Calculated properties

At the RPBE//rev-vdW-DF2 level, the reaction CH3CH2OH* → CH2CH2OH* + H* on Mo(110) precovered with 2.3 (Cp) per nm² (1.75 nm² cell) (remark: not checked against measurements) shows a reaction energy (each species adsorbed separately) of 0.05 eV.
At the rev-vdW-DF2 level, CH$_3$C* → CH$_2$C* + H* on Al/Cu-terminated θ-CuAl$_2$(101) (remark: not checked against measurements; the surface itself rearranges) shows a reaction energy (each species adsorbed separately) of 0.14 eV.
According to optB88-vdW//rev-vdW-DF2, the reaction Hf(N(CH3)2)3(Cp)* + H* → Hf(N(CH3)2)2(Cp)* + HN(CH3)2* on Si-terminated HfSi(210) (axes b < c < a) (remark: this method puts whole depositions too far uphill) has a reaction energy (each species adsorbed separately) of -1.83 eV.
According to RPBE//r2SCAN+rVV10, the ligand transfer F* + Si(CH3)4 → CH3* + SiF(CH3)3, which hands CH3 to a top Pb atom (originally bonded to 7 F) on (111) crystal plane of beta-phase PbF$_2$, as a surface (simulation cell with a 1.35 nm² cross-section parallel to the surface) (remark: not checked against measurements; a surface atom is also pulled from its site; may include a rearrangement of the surface) has a reaction energy (from the separated reactants to the separated products) of 1.02 eV, a reaction energy (from the separated reactants to the adsorbed products, before desorption) of 1.08 eV and a desorption energy of the gaseous product of -0.06 eV.